HSE predicts that a (10-10) slab of WCrLa3O6S3 (space group P63/m, #176) (outermost layer half a layer of Cr, subsurface S, from the bulk band edges) has an ionization potential of 5.45 eV. r²SCAN+rVV10 gives a (110) slab of C8H10Cl2MnN4O2 (space group C2/c, #15) (outermost layer Cl, subsurface half a layer of H and H, from the bulk band edges) an ionization potential of 5.50 eV.